formula & symmetry & system & method & remark & result & expt. \\
\hline
LiH3Se2O6 & Pc & neutral O vacancy (site 3 of 6), 48-atom cell & HSE06 & - & calculated largest eigenvalue gap in the neighborhood of the Fermi level 4.623 eV; calculated energy gap between occupied and unoccupied states 4.623 eV & undoped LiH3Se2O6 (Pc): optical gap 4.9 eV (single crystal, 298 K, approximate value, optical absorption edge) \\
MoNbO4 & I-4m2 & neutral antisite Mo on the Nb sublattice (Mo_{Nb}), 30-site supercell & HSE06 & doubtful: the run may have ended in a false, metastable or unconverged electronic or spin state & density of states within about 0.4 eV of the Fermi energy 0.236 states/eV per atom & - \\
Al5Ni3PtTi & P1 & neutral missing Ni atom (v_{Ni}) (next to 8 Al and 4 Ni), 30-site supercell & HSE06 & - & density of states within about 0.4 eV of the Fermi energy 0.334 states/eV per atom & - \\
Y5RuCu4 & P4/mmm & - & r2SCAN & - & density of states within about 0.2 eV of the Fermi energy 0.603 states/eV per atom & - \\
InPt2SbTi2 & I-42d & - & r2SCAN & - & enthalpy of formation -0.90 eV atom⁻¹ & - \\
Cu4SeSi2Te5 & P1 & - & r2SCAN & - & enthalpy of formation -0.14 eV atom⁻¹ & - \\
bridgmanite (magnesium metasilicate) & Pnma & substitutional Cr on the Mg site (Cr_{Mg}), 1-in-8 replacement & HSE06 & - & calculated energy gap between occupied and unoccupied states 3.919 eV; M_tot per cell 4 μB; maximum local spin moment 3.691 μB & - \\
AlGa5InSb7 & Cm & neutral missing Sb atom (v_{Sb}) (site 6 of 7), 28-site supercell & r2SCAN+D4 & - & calculated energy gap between occupied and unoccupied states 0.000 eV & - \\
(010)-oriented CoNiZr2 surface & P2_1/m & d_slab = 4.0 Å & PBEsol & - & work function Φ 4.01 eV & - \\
(110)-oriented CuGa4Y5 surface & P4/mmm & d_slab = 9.8 Å & r2SCAN & - & density of states within about 0.2 eV of the Fermi energy 0.593 states/eV per atom & - \\
O3VZn & Pnma & - & AM05 & - & density of states within about 0.4 eV of the Fermi energy 0.443 states/eV per atom; spin polarization around the Fermi energy 83.99 %; maximum local spin moment 0.991 μB & - \\
Mo2S3Te3W & Cm & - & PET-OMat-S+D3(BJ) (machine-learned potential) & - & lowest zone-center optical phonon frequency (negative if imaginary) 89.95 cm-1 & - \\
Hf2Co3Al & P63/mmc & (10-10) surface, 8.7 Å film & HSE06 & doubtful: the cells may be in different spin or electronic states, so their differences needn't come from the stated change & work function Φ 3.87 eV & - \\
Ag12CuIn3 & P4/mmm & neutral missing Ag atom (v_{Ag}) (site 2 of 5), 32-site supercell & PBEsol & - & density of states within about 0.4 eV of the Fermi energy 0.308 states/eV per atom & - \\
zinc polonide (ZnPo) & F-43m & neutral missing Po atom (v_{Po}), Po-rich limit, 32-atom supercell & AM05 & doubtful: it includes the strain energy of another functional's geometry & formation energy 2.62 eV & - \\
NbTaW2 & Fm-3m & neutral antisite W on the Ta sublattice (W_{Ta}), 32-site supercell & r2SCAN & - & average outward movement of the atoms coordinating the defect site -0.025 Å; greatest distance moved by any host atom 0.025 Å & - \\
Cl2CsF2K & I4mm & substitutional Rb on the Cs site (Rb_{Cs}), 1-in-5 replacement & r2SCAN & - & substitution energy E_sub -0.06 eV & - \\
K2LiScCl6 & I4/m & (100) surface, 10.3 Å film & PBEsol & - & EA 3.67 eV & - \\
Li2SeI6 & R-3 & - & MACE-MPA-0+D3(BJ) (machine-learned potential) & - & lowest zone-center optical phonon frequency (negative if imaginary) 54.78 cm-1 & - \\
TaAu2Cu & P4/mmm & neutral O interstitial, 32-atom cell, from the pure elements & BEEF-vdW & doubtful: it includes the strain energy of another functional's geometry & formation energy -1.38 eV & - \\
Al5Ga2InP8 & Pm & substitutional Zn on the Al site (Zn_{Al}) (site 3 of 5), 1-in-10 replacement & SevenNet-0 (machine-learned potential) & - & substitution energy E_sub 0.92 eV & - \\
(101)-oriented FePt2 surface & I4/mmm & d_slab = 13.2 Å & PBEsol & - & work function Φ 5.03 eV & - \\
(010)-oriented PdSrTe3Zr surface & P2_1/m & d_slab = 4.1 Å & PBEsol & - & EA 4.09 eV & - \\
Nb2O11PbV2 & R-3m & - & r2SCAN & - & enthalpy of formation -2.61 eV atom⁻¹ & - \\
IrPt2Ru3Sn3Ti3 & Imm2 & - & MACE-MPA-0 (machine-learned potential) & - & isotropic shear modulus μ (Hill approximation) 76.34 GPa; Hill Young's modulus EH 203.3 GPa; max. Γ phonon freq. (computed cell) 250.2 cm-1; formation energy referenced to the I-4m2 phases of TiRuIrSn and TiRuPtSn -4.630 meV per atom; polycrystalline Poisson's ratio ν (Hill average) 0.332; longitudinal sound velocity vl (polycrystalline) 5.012 km/s & - \\
ZnSb2 & P21/c & (001) surface, 8.6 Å film & vdW-DF2 & doubtful: it includes the strain energy of another functional's geometry & surface energy 0.51 J m-2 & - \\
Br9Nb2S4Tl5 & C2/m & substitutional In on the Tl site (In_{Tl}) (6-fold site), 1-in-10 replacement & optB88-vdW & doubtful: it includes the strain energy of another functional's geometry & substitution energy E_sub 0.30 eV & - \\
Ba2SrZn2Ga2 & R-3m & neutral Sr vacancy, 28-atom cell & PBEsol & - & density of states within about 0.4 eV of the Fermi energy 0.873 states/eV per atom & - \\
H3OBr & - & neutral O vacancy in a sheet, 35-atom cell, from the pure elements & PBEsol & - & formation energy 4.67 eV & - \\
(101)-oriented Au4Nb surface & I4/mmm & d_slab = 11.4 Å & PBEsol & - & work function Φ 4.91 eV & - \\
AlB2-type tungsten diboride & - & - & rev-vdW-DF2 & - & density of states within about 0.4 eV of the Fermi energy 0.455 states/eV per atom & - \\
Mo4CoGaS8 & F-43m & - & PBEsol & - & density of states within about 0.4 eV of the Fermi energy 0.497 states/eV per atom; spin polarization around the Fermi energy -18.91 %; maximum local spin moment 0.646 μB & - \\